DFT results

4H-silicon carbide [P6$_{3}$mc, #186], Mg at the C position (Mg$_{C}$), 4H structure, magnesium relaxes away from the quasi-cubic carbon site to resemble an interstitial next to a vacancy, net charge +4, ignoring scattering by free carriers, mean over all directions
functional: PBEsol (partly with r2SCAN force constants) + T-matrix and Boltzmann transport
remark: the same calculation in r2SCAN missed its lab check on dopants that give free carriers; the defect's scattering is probably a little low; from a small supercell, whose images affect the defect strongly; rough, as an atom is too loosely held to be harmonic
300 K lattice thermal conductivity at a defect density of 1E17 cm-3: 423 W/m-K
lattice thermal conductivity κ$_{L}$ (300 K, 1e18 defects/cm³): 404 W/m-K
phonon thermal conductivity at 300 K and a defect density of 1 × 10¹⁹ cm⁻³: 311 W/m-K
lattice thermal conductivity at 300 K for a defect concentration of 1 × 10²⁰ cm⁻³: 134 W/m-K

alpha-alumina, C at the O position (C$_{O}$), q = +4, C relaxed into a vacancy–C_i-like complex, phonon–electron scattering omitted, n$_{def}$ = 1 × 10^20 cm^-3, directional avg.
functional: r2SCAN + T-matrix and Boltzmann transport
remark: this method missed its lab check on dopants that give free carriers; the defect's scattering is probably a little low
lattice thermal conductivity at 300 K with a boundary scattering length of 20 nm: 9.27 W/m-K
lattice thermal conductivity at 300 K with a boundary scattering length of 100 nm: 14.0 W/m-K
lattice thermal conductivity at 300 K with a boundary scattering length of 1000 nm: 20.7 W/m-K